Simulation summary

Crystal & Case & Functional & Remark & Length of the new C-Al bond in the product [Å] \\
\hline
amorphous Al$_2$O$_3$ with 7.2 F/nm² & ligand transfer F* + Ga(CH3)3 → CH3* + GaF(CH3)2, which hands CH3 to a top Al atom (originally bonded to 2 O and 2 F), 1.11 nm² slab cell & r2SCAN+rVV10 & one patch of a glass that a learned potential made; the surface is metastable, as it has a lower form & 1.92 \\